At the r2SCAN+rVV10 level, MoO2Cl2 on Si0.5Ge0.5(100) with Si–OH and Ge–H on every dimer, arranged on alternate sides of the row (coverage 0.82 per nm², reacted: split into MoOCl2 (on Ge and H) and O (on Ge and Si), 1 Mo-O bond opened) (remark: not checked against measurements; one random arrangement of the alloy; other products may be lower) shows a reactive adsorption energy from the gas (negative if exothermic) of -1.19 eV.

According to r2SCAN+rVV10, an F atom (bonded to Ga of the surface; F-surface Ga 1.86 Å) of reacted NF3 (split into NO (with O from the slab, on O), F (on In and Zn) and 2 × F (on Ga)) on pristine am-InGaZnO4 surface (coverage 0.86 per nm²) (remark: one small patch, and a learned potential made the glass; other products may be lower) has a vertical offset Δz from the highest non-H atom of the pre-adsorption surface of -1.4 Å.

According to ωB97M-V/SMD//B3LYP-D4, the second intermediate in the aqueous oxidation of the In-P bond of In(OH)2(H2O)-PH2 (a cluster model of InP) by HO2⁻ (3 further explicit waters, etchant at 1 mol/L, multistep oxidation; at this point: with the bond whole and a new group other than water on the metal after the oxidant has split) has a Wiberg index of the scissile In–P bond to the leaving group of 0.65, an intrinsic atomic orbital (IAO) charge on the In center of 1.35 e and an IAO partial charge of the leaving phosphorus atom of 0.83 e.

According to r2SCAN ΔSCF, a metal with a share of the trapped electrons at an O vacancy (charge 0) in amorphous indium gallium zinc oxide with an atomic ratio of In:Ga:Zn = 1:3:6 (remark: not checked against measurements; a learned potential made the glass; some sites include a lasting rearrangement of the glass) has a mean shift in Zn 2p core-electron binding energy (ΔCEBE) across 8 sites where the atom is zinc, measured from that element's average in the defect-free film of 0.15 eV, a minimum Zn 2p core-level shift (CLS) across 8 Zn sites, referenced to the mean Zn binding energy in the defect-free film of -0.16 eV, a highest zinc 2p binding-energy shift among the 8 sites occupied by zinc, with that element's mean in the defect-free film taken as zero of 0.37 eV and a Zn 2p XPS BE shift variability between sites where the probed atom is Zn (1 SD, n = 8) of 0.20 eV.